Q: What does an optimally tuned hybrid (PBE-based) give for Sr2Zn2As3 in C2/m?
A: The tuned short-range exact-exchange admixture is 24.9 % and the Wannier spread Ω of the orbital used for tuning is 3.69 Å².

Task: estimate the an optimally tuned hybrid (PBE-based) result for Ag$_2$InAlSe$_4$ in I$\bar{4}$.
Answer: tuned short-range exact-exchange admixture 33.5 % and Wannier spread Ω of the orbital used for tuning 2.41 Å²

Task: estimate the an optimally tuned hybrid (PBE-based) result for CuCd$_2$AlTe$_4$ in I$\bar{4}$2m.
Answer: tuned short-range exact-exchange admixture 34.8 % and Wannier spread Ω of the orbital used for tuning 3.40 Å²

Q: What does an optimally tuned hybrid (PBE-based) give for CdHf(BO3)2 in R-3?
A: The tuned short-range exact-exchange admixture is 31.2 % and the Wannier spread Ω of the orbital used for tuning is 0.91 Å².